Calculated properties

r²SCAN run on Ge:HfO₂ in the non-polar Pbcn phase, 37.5% Ge on cation sites, stress-free, Hf₂₀Ge₁₂O₆₄ SQS supercell, one configuration (remark: not checked against measurements) finished: minimum pseudocubic lattice parameter = 4.749 Å, intermediate axis length of the pseudocubic unit cell = 5.022 Å, max(apc, bpc, cpc) = 5.534 Å
r²SCAN run on Sc-doped tetragonal (P42/nmc) HfO₂ with Sc on 6.25% of cation sites and compensating vacancies on 1.56% of O sites, epitaxially strained to the (111) plane of the polar phase at 0% biaxial strain, in its own lowest-energy orientation, single Hf₃₀Sc₂O₆₃ SQS (remark: not checked against measurements; the tetragonal cell is distorted, and is tetragonal only on average) finished: minimum pseudocubic lattice parameter = 5.077 Å, intermediate axis length of the pseudocubic unit cell = 5.120 Å, max(apc, bpc, cpc) = 5.160 Å